formula & symmetry & case & functional & remark & result \\
\hline
rhombohedral Zn$_4$MgY$_3$ & R-3m, No. 166 & (01-18) surface & r2SCAN & on (01−18), with the saddle 0.79 eV below the gas & dissociative adsorption barrier of gas-phase H$_2$O (r2SCAN) 0.00 eV \\
rhombohedral TaHfC$_2$ & R-3m, No. 166 & (10-14) surface & r2SCAN & on (10−14), with the saddle 0.40 eV below the gas & dissociative adsorption barrier of gas-phase H$_2$O (r2SCAN) 0.00 eV \\
hexagonal Ni$_3$Zr$_2$Si & P6$_3$/mmc, No. 194 & (10-10) surface & r2SCAN & on (10−10), with the saddle 1.05 eV below the gas & dissociative adsorption barrier of gas-phase H$_2$O (r2SCAN) 0.00 eV \\
Zr4AlN2 & P63/mmc & (0001) surface & the study of a molecule's splitting in DFT (r²SCAN, on a path from the gas that only a learned potential relaxed) & on (0001) & dissociative adsorption barrier of gas-phase H$_2$O (r2SCAN) 0.00 eV \\
monoclinic In$_2$Ni$_2$La & C2/m, No. 12 & (310) surface & r2SCAN & on (310), with the saddle 0.27 eV below the gas & dissociative adsorption barrier of gas-phase H$_2$O (r2SCAN) 0.00 eV \\
Mn3Ga2Al2 & P4/mmm & (001) surface & r2SCAN & on (001), next to Ga & dissociative adsorption barrier of gas-phase H$_2$O (r2SCAN) 0.30 eV; r²SCAN barrier height ΔE‡ for dissociating adsorbed H$_2$O 0.66 eV; r2SCAN TS energy for H$_2$O dissociation relative to the gas-phase molecule and clean surface 0.299 eV; r2SCAN energy of H$_2$O fragments coadsorbed on neighboring sites -0.87 eV \\
cubic ReNbTa$_2$ & Fm-3m, No. 225 & (110) surface & r2SCAN & on (110), with the saddle 0.51 eV below the gas & dissociative adsorption barrier of gas-phase H$_2$O (r2SCAN) 0.00 eV \\
TiCo4Ga3 & Im-3m & (110) surface & r2SCAN & on the TiCo2Ga side of (110), with the saddle 0.51 eV below the gas & dissociative adsorption barrier of gas-phase H$_2$O (r2SCAN) 0.00 eV \\
Dy4AsTe3 & Cmmm & (201) surface & r2SCAN & on (201), with the saddle 0.13 eV below the gas & dissociative adsorption barrier of gas-phase H$_2$O (r2SCAN) 0.00 eV \\
B31 NiSi & - & (011) surface & r2SCAN & on (011), with the saddle 0.13 eV below the gas & dissociative adsorption barrier of gas-phase H$_2$O (r2SCAN) 0.00 eV \\
YCoIn5 & P4/mmm & (001) surface & r2SCAN & on the YIn side of (001), with the saddle 0.10 eV below the gas & dissociative adsorption barrier of gas-phase H$_2$O (r2SCAN) 0.00 eV \\
tetragonal WMgSr$_2$O$_6$ & I4/m, No. 87 & (110) surface & r2SCAN & on (110), with the saddle 1.10 eV below the gas & dissociative adsorption barrier of gas-phase H$_2$O (r2SCAN) 0.00 eV \\
hexagonal Ti$_3$ZnN$_2$ & P6$_3$/mmc, No. 194 & (10-10) surface & r2SCAN & on (10−10), with the saddle 0.67 eV below the gas & dissociative adsorption barrier of gas-phase H$_2$O (r2SCAN) 0.00 eV \\
orthorhombic SnZr$_3$N & Cmcm, No. 63 & (130) surface & r2SCAN & on (130), with the saddle 0.69 eV below the gas & dissociative adsorption barrier of gas-phase H$_2$O (r2SCAN) 0.00 eV \\
monoclinic Mo$_2$Nb$_6$Hf & C2/m, No. 12 & (310) surface & r2SCAN & on (310), with the saddle 0.61 eV below the gas & dissociative adsorption barrier of gas-phase H$_2$O (r2SCAN) 0.00 eV \\
rhombohedral NbZr$_3$C$_4$ & R-3m, No. 166 & (01-18) surface & r2SCAN & on (01−18), with the saddle 0.40 eV below the gas & dissociative adsorption barrier of gas-phase H$_2$O (r2SCAN) 0.00 eV \\
orthorhombic WVZr & Imma, No. 74 & (121) surface & r2SCAN & on (121), with the saddle 0.85 eV below the gas & dissociative adsorption barrier of gas-phase H$_2$O (r2SCAN) 0.00 eV \\
VNi15Sn4 & P4/mmm & (115) surface & r2SCAN & on (115), with the saddle 0.33 eV below the gas & dissociative adsorption barrier of gas-phase H$_2$O (r2SCAN) 0.00 eV \\
tetragonal La$_2$GeS & I4$_1$/amd, No. 141 & (100) surface & r2SCAN & on (100), with the saddle 0.32 eV below the gas & dissociative adsorption barrier of gas-phase H$_2$O (r2SCAN) 0.00 eV \\
monoclinic PtNiGe$_2$ & P2$_1$/m, No. 11 & (11-1) surface & r2SCAN & on (11−1), O next to Ni, H to Pt & dissociative adsorption barrier of gas-phase H$_2$O (r2SCAN) 0.51 eV; r²SCAN barrier height ΔE‡ for dissociating adsorbed H$_2$O 1.04 eV; r2SCAN TS energy for H$_2$O dissociation relative to the gas-phase molecule and clean surface 0.511 eV \\
orthorhombic MoTiN$_2$ & Pmmn, No. 59 & (001) surface & r2SCAN & on (001), with the saddle 0.18 eV below the gas & dissociative adsorption barrier of gas-phase H$_2$O (r2SCAN) 0.00 eV \\
orthorhombic NiCo$_4$Zr$_5$ & Cmcm, No. 63 & (010) surface & r2SCAN & on (010), with the saddle 0.76 eV below the gas & dissociative adsorption barrier of gas-phase H$_2$O (r2SCAN) 0.00 eV \\
CaLa2Sb2 & P4/mbm & (100) surface & r2SCAN & on (100), with the saddle 0.82 eV below the gas & dissociative adsorption barrier of gas-phase H$_2$O (r2SCAN) 0.00 eV \\
GaTi3N2 & P63/mmc & (10-10) surface & r2SCAN & on (10−10), with the saddle 0.46 eV below the gas & dissociative adsorption barrier of gas-phase H$_2$O (r2SCAN) 0.00 eV \\
orthorhombic IrZrHf & Pnma, No. 62 & (001) surface & r2SCAN & on (001), with the saddle 0.88 eV below the gas & dissociative adsorption barrier of gas-phase H$_2$O (r2SCAN) 0.00 eV \\
tetragonal Ga$_2$Ru$_2$BaB & P4/mmm, No. 123 & (001) surface & r2SCAN & on (001), with the saddle 0.18 eV below the gas & dissociative adsorption barrier of gas-phase H$_2$O (r2SCAN) 0.00 eV \\